First-principles data

the gas-phase ligand exchange TiHBr3 + SiH4 → TiH2Br2 + SiH3Br by transition-state theory with Eckart tunneling on r2SCAN-D4//ωB97X-D3(BJ) (remark: not checked against measurements) => log10 of the high-pressure-limit rate constant (cm³ molecule⁻¹ s⁻¹) at 100 °C -26.2, log10 of the high-pressure-limit rate constant (cm³ molecule⁻¹ s⁻¹) at 200 °C -23.2, log10 of the high-pressure-limit rate constant (cm³ molecule⁻¹ s⁻¹) at 300 °C -21.4, log10 of the high-pressure-limit rate constant (cm³ molecule⁻¹ s⁻¹) at 400 °C -20.1
gas-phase reaction Hf(CH3O)(MeCp)2(CH3) + SiH(NH2)3 → HfH(MeCp)2(CH3) + Si(NH2)3(OCH3), second reactant: a molecular model of a hydride on nitride; surface modeled: silicon nitride by transition-state theory with Eckart tunneling on ωB97M-V//ωB97X-D3(BJ) (remark: not checked against measurements; part of the path wasn't followed, so the barrier may be higher) => log10 of the high-pressure-limit rate constant (cm³ molecule⁻¹ s⁻¹) at 100 °C -19.0, log10 of the high-pressure-limit rate constant (cm³ molecule⁻¹ s⁻¹) at 200 °C -18.5, log10 of the high-pressure-limit rate constant (cm³ molecule⁻¹ s⁻¹) at 300 °C -18.2, log10 of the high-pressure-limit rate constant (cm³ molecule⁻¹ s⁻¹) at 400 °C -17.9